Computed values

Compound  System  Theory  Remark  Result
substitutional nitrogen (N_O) near the interface in an amorphous Al2O3-on-InGaZn4O7 stack, both layers amorphous  site with 1 Ga, 1 In and 2 Zn neighbors in amorphous InGaZn4O7, 6.4 Å away from interface 1  HSE06  one site in one model; a metastable level; the glass itself may hold the carrier; this method missed its lab check  Franck–Condon (vertical) transition level from charge 0 to -1, above Ev of a-InGaZn4O7 2.31 eV; E_relax after vertical transition (0 → -1) 1.39 eV; Franck–Condon (vertical) transition level from charge -1 to 0, above Ev of a-InGaZn4O7 -0.05 eV; E_relax after vertical transition (-1 → 0) 0.97 eV; mass-weighted atomic displacement on charge capture or emission, ΔQ (0/-1) 5.4 amu^½ Å
carbon interstitial close to the amorphous HfO2/amorphous InGaZn4O7 interface  1.1 Å into the amorphous InGaZn4O7 from interface 2, bonded to 3 O at charge +4, bonded to 1 In + 2 O at charge 0  HSE06  one site in one model; one charge is only metastable; not converged with the cell's size; an unsure charge correction; its depth differs with its charge; this method missed its lab check; includes rebonding  Franck–Condon (vertical) transition level from charge +3 to +4, above Ev of a-InGaZn4O7 1.10 eV; E_relax after vertical transition (+3 → +4) 3.31 eV; mass-weighted atomic displacement on charge capture or emission, ΔQ (+4/+3) 18.0 amu^½ Å